Computed values

PBEsol predicts that cubic Cr₃Si(210) surface [Pm-3n, no. 223] (without spin polarization) has a surface energy of 3.40 J/m².
r2SCAN+rVV10 gives orthorhombic AlZnSbTe(010) surface [Pmm2, no. 25] a surface energy of 0.55 J/m².
r²SCAN gives the (213) surface of NaCaYCdF8 [I-4m2] a surface energy of 0.64 J/m².
r²SCAN gives the (11-23) surface of Li2HfTeO6 [R3] a surface energy of 1.54 J/m².
r²SCAN gives monoclinic As₂TeSe₂(100) surface [C2/m, no. 12] a surface energy of 0.07 J/m².
r²SCAN predicts that antiperovskite InSc₃N(110) surface [Pm-3m, no. 221] has a surface energy of 1.86 J/m².
r2SCAN+rVV10 predicts that orthorhombic RbAsO₂(100) surface [Pbcm, no. 57] has a surface energy of 0.16 J/m².
r²SCAN gives the (10-10) surface of Mg3Rh3Bi [R-3m] a surface energy of 1.34 J/m².